First-principles data

formula & space group & functional & result \\
\hline
PdAg$_{2}$Al$_{6}$ & Immm, orthorhombic & r²SCAN & Pd–Al nearest-neighbor distance 2.54 Å; Ag–Al nearest-neighbor distance 2.62 Å \\
TlH$_{2}$SCl & Pmma, orthorhombic & r²SCAN+rVV10 & H–S nearest-neighbor distance 1.36 Å; H–Cl nearest-neighbor distance 2.38 Å; Tl–Cl nearest-neighbor distance 3.17 Å \\
cubic double perovskite Ba$_{2}$YRuO$_{6}$ & - & r²SCAN & Ru–O nearest-neighbor distance 1.96 Å; Y–O nearest-neighbor distance 2.22 Å; Ba–O nearest-neighbor distance 2.95 Å \\
Sc$_{7}$Zr$_{3}$ & C2/m, monoclinic & r²SCAN & smallest zirconium–zirconium separation d$_{min}$ 3.12 Å; Sc–Zr nearest-neighbor distance 3.15 Å; smallest scandium–scandium separation d$_{min}$ 3.20 Å \\
Pb$_{2}$GeSbS$_{5}$ & Cmc2$_{1}$, orthorhombic & r²SCAN+rVV10 & Ge–S nearest-neighbor distance 2.25 Å; Sb–S nearest-neighbor distance 2.46 Å; Pb–S nearest-neighbor distance 2.86 Å \\
Ag$_{2}$Mn$_{2}$InS$_{6}$ & C2/m, monoclinic & r²SCAN & Mn–S nearest-neighbor distance 2.41 Å; In–S nearest-neighbor distance 2.60 Å; Ag–S nearest-neighbor distance 2.70 Å \\
BeAl$_{2}$B$_{28}$ & P1, triclinic & r²SCAN & smallest boron–boron separation d$_{min}$ 1.72 Å; Be–B nearest-neighbor distance 1.86 Å; Al–B nearest-neighbor distance 2.04 Å \\
Zr$_{4}$CoCuP$_{2}$ & Pm, monoclinic & r²SCAN & Cu–P nearest-neighbor distance 2.33 Å; Co–P nearest-neighbor distance 2.34 Å; Zr–Co nearest-neighbor distance 2.63 Å; Zr–P nearest-neighbor distance 2.68 Å \\
Ag$_{3}$PS$_{3}$ & R3c, rhombohedral & r²SCAN & P–S nearest-neighbor distance 2.15 Å; Ag–S nearest-neighbor distance 2.44 Å \\
SrAl$_{2}$H$_{8}$ & C2/m, monoclinic & r²SCAN & Al–H nearest-neighbor distance 1.61 Å; Sr–H nearest-neighbor distance 2.44 Å \\
La$_{3}$Cu$_{3}$Ag & C2/m, monoclinic & r²SCAN & smallest copper–copper separation d$_{min}$ 2.48 Å; Cu–Ag nearest-neighbor distance 2.63 Å; La–Ag nearest-neighbor distance 3.08 Å; La–Cu nearest-neighbor distance 3.09 Å \\
TaHI$_{6}$ & P$\bar{1}$, triclinic & r²SCAN+rVV10 & H–I nearest-neighbor distance 1.91 Å; Ta–I nearest-neighbor distance 2.71 Å \\
HfCu$_{6}$Zn$_{5}$ & Cmmm, orthorhombic & r²SCAN & Cu–Zn nearest-neighbor distance 2.46 Å; Hf–Cu nearest-neighbor distance 2.63 Å \\
Sr$_{3}$Nd$_{2}$UAs$_{6}$ & C2/m, monoclinic & r²SCAN+rVV10 & U–As nearest-neighbor distance 2.79 Å; Nd–As nearest-neighbor distance 3.00 Å; Sr–As nearest-neighbor distance 3.10 Å \\
Ti3AgN & Pm-3m & r²SCAN & Ti–N nearest-neighbor distance 2.07 Å; Ti–Ag nearest-neighbor distance 2.92 Å \\
HgInBF4 & C2/m & r²SCAN+rVV10 & B–F nearest-neighbor distance 1.40 Å; In–F nearest-neighbor distance 2.61 Å; smallest mercury–mercury separation d$_{min}$ 3.02 Å \\
Fe$_{6}$CoRh & P4/mmm, tetragonal & r²SCAN & Fe–Co nearest-neighbor distance 2.47 Å; smallest iron–iron separation d$_{min}$ 2.47 Å; Fe–Rh nearest-neighbor distance 2.53 Å \\
Ti$_{12}$NiZn$_{3}$ & P4/mmm, tetragonal & r²SCAN & Ti–Ni nearest-neighbor distance 2.75 Å; smallest titanium–titanium separation d$_{min}$ 2.75 Å; Ti–Zn nearest-neighbor distance 2.83 Å \\
Ni3Cu3In2 & Pmmm & r²SCAN & Ni–Cu nearest-neighbor distance 2.60 Å; Ni–In nearest-neighbor distance 2.60 Å; smallest copper–copper separation d$_{min}$ 2.64 Å \\
Li$_{2}$EuHfF$_{8}$ & I$\bar{4}$, tetragonal & r²SCAN & Li–F nearest-neighbor distance 1.90 Å; Hf–F nearest-neighbor distance 2.07 Å; Eu–F nearest-neighbor distance 2.43 Å \\
SmRuGe & Pnma, orthorhombic & r²SCAN & Ru–Ge nearest-neighbor distance 2.50 Å; Sm–Ru nearest-neighbor distance 2.97 Å \\
La$_{3}$Pt$_{8}$Ga & R3m, rhombohedral & r²SCAN & Pt–Ga nearest-neighbor distance 2.60 Å; smallest platinum–platinum separation d$_{min}$ 2.71 Å; La–Pt nearest-neighbor distance 3.02 Å \\
Ag$_{15}$Al$_{4}$Sn & P4/mmm, tetragonal & r²SCAN & Ag–Al nearest-neighbor distance 2.84 Å; smallest silver–silver separation d$_{min}$ 2.85 Å; Ag–Sn nearest-neighbor distance 2.91 Å \\
ZrRh$_{3}$Ge$_{2}$ & P6$_{3}$/mmc, hexagonal & r²SCAN & Rh–Ge nearest-neighbor distance 2.49 Å; Zr–Rh nearest-neighbor distance 2.86 Å \\